First-principles data

| Crystal | Symmetry | Functional | Remark | Result |
|---|---|---|---|---|
| MoAg | R-3m | HSE06 hybrid DFT | doubtful: it includes the strain energy of another functional's geometry | total-energy difference E − E_Pmma 13.76 meV/atom |
| IrNi3Cu2 | P-3m1 | r²SCAN+rVV10 | - | density of electronic states g(E) within roughly 0.4 eV on either side of the Fermi level 0.970 states/eV per atom; degree of spin polarisation around E_F -46.71 %; maximum site-projected spin moment 0.780 μ_B |